| Crystal | Space group | Case | Method | Remark | Defect formation energy [eV] |
|---|---|---|---|---|---|
| BiSb3SeTe5 | - | neutral Te vacancy (site 2 of 5) in a sheet, 20-atom cell, from the pure elements | DFT (PBE) | doubtful: it includes the strain energy of another functional's geometry | 1.19 |
| Sb2Se2Te | R-3m | neutral Sb interstitial, 35-atom cell, from the pure elements | PET-OMat-S (machine-learned potential) | doubtful: it includes the strain energy of another functional's geometry | 2.56 |